(100)-oriented orthorhombic Bi2S2Se surface (No. 71), t_film = 12.2 Å by r2SCAN → E_vac − E_VBM 5.43 eV
(100)-oriented monoclinic Cd2MgSe3 surface (No. 12), t_film = 11.8 Å by mTASK → E_vac − E_VBM 5.04 eV
rhombohedral Hf3S2SeTe3 (No. 146), sheet, 1L nanosheet by HSE06+D3(BJ) (remark: doubtful: this k-mesh is coarse for a metal) → E_vac − E_VBM 5.05 eV
(001)-oriented monoclinic SnTiS4 surface (No. 14), t_film = 6.1 Å by r2SCAN (remark: doubtful: the cells may differ in a second way, such as a distortion that only some of them made, so their differences needn't come from the stated change) → E_vac − E_VBM 5.66 eV
ScLuS2Br2, I_{Br} center (next to 2 Lu) in a sheet, substituted fraction x = 1/12 by PBEsol (remark: doubtful) → E_vac − E_VBM 6.65 eV
(010)-oriented orthorhombic CuAgCs2O4 surface (No. 38), t_film = 7.8 Å by r2SCAN → E_vac − E_VBM 3.87 eV
monoclinic TiZr2HfS8 (No. 6), sheet, 2L by rVV10 → E_vac − E_VBM 6.41 eV
(11-20)-oriented hexagonal ZnCsAs surface (No. 187), t_film = 10.6 Å by PBEsol+D3 → E_vac − E_VBM 3.25 eV